## AgYSe₂(100) [P4̄2₁m], t_film = 16.6 Å
PBEsol results
electron affinity χ: 4.72 eV

## LiCdPSe4 [I-4], (100) surface, 15.4 Å film
r²SCAN+D3(BJ) results
electron affinity χ: 3.89 eV

## LiAlSe2 [Pna21], (010) surface, 4.1 Å film
HSE06 results
electron affinity χ: 2.91 eV

## SnSr₂(001) [Pnma], t_film = 20.0 Å
HSE06 results
electron affinity χ: 2.21 eV